DFT results

Calculations on a missing O atom in rhombohedral Ga3O3N (R-3m, rhombohedral) with r2SCAN, against HSE06's band edges yield a O vacancy's donor level below the conduction-band bottom of 1.37 eV and a defect's deepest level, from the nearer band edge of 1.37 eV. Calculations on rhombohedral La3ScAl8 (R3m, rhombohedral) with r²SCAN yield a net moment of 0.0 μB/atom. Calculations on the (10-10) surface of Y9Ga5S21 (P63) with r²SCAN yield a surface energy of 0.6 J/m2. Calculations on the (301) facet of tetragonal UPt2Zn4 (P42/mnm, tetragonal) with r²SCAN yield a work function of 3.7 eV. Calculations on the (100) facet of cubic BiPdS (P213, cubic) (sites: 2) with RPA, on RPBE's structures yield an adsorption energy of O in the RPA of 1.91 eV. Calculations on rhombohedral ordered Ba0.5Sr0.5O (R-3m, rhombohedral) with r2SCAN+rVV10 yield a shear modulus of 47 GPa and a Young's modulus of 120 GPa. Calculations on β-SrUO4 with an optimally tuned hybrid with spin-orbit coupling yield a computed band gap of 4.0 eV. Calculations on the (001) facet of tetragonal La2Ir4ZnGe3 (P-4m2, tetragonal) with r²SCAN yield a surface energy of 1.4 J/m2. Calculations on CsCu2In9 (P6/mmm) with r2SCAN+rVV10 yield a shear modulus of 9 GPa and a Young's modulus of 25 GPa. With the study of doping limits (r2SCAN+rVV10, against HSE06's band edges), we obtain for trigonal ZrSeS (P3m1, trigonal) a n-type doping limit below the conduction-band bottom of -0.86 eV. With r²SCAN, we obtain for the (101) facet of tetragonal RbVN2 (I-42d, tetragonal) an ionization energy of 2.8 eV. With r²SCAN, we obtain for orthorhombic Al2SnO5 (Cmcm, orthorhombic) a bulk modulus of 187 GPa. With r²SCAN, we obtain for monoclinic La2Th2Ir6O19 (C2, monoclinic) a bulk modulus of 148 GPa. Calculations on orthorhombic V2SiO5 (Fddd, orthorhombic) (start: r²SCAN) with spin-polarised G₀W₀@r2SCAN (with r2SCAN+U's spin-orbit coupling added) yield a band gap by G0W0 from r2SCAN with spin-orbit coupling of 2.06 eV, a splitting of the conduction edge between the spins by G0W0 from r2SCAN with spin-orbit coupling of 0.00 eV and a margin from the conduction edge up to the lowest empty d level by G0W0 from r2SCAN with spin-orbit coupling of 0.00 eV. With a search for surface states (r2SCAN), we obtain for orthorhombic ZnSiN2 a computed reach of empty surface states into the gap of 0.58 eV, a computed reach of filled surface states into the gap of 0.77 eV and a computed part of the gap that surface states fill of 1.35 eV. Calculations on hexagonal Pt2Si2Sb (P63/mmc, hexagonal) with r²SCAN yield a density of 10.46 g/cm³, an energy above competing phases of 117 meV/atom, a cohesive energy of 5.12 eV/atom and a states at Fermi level of 0.33 per eV per atom.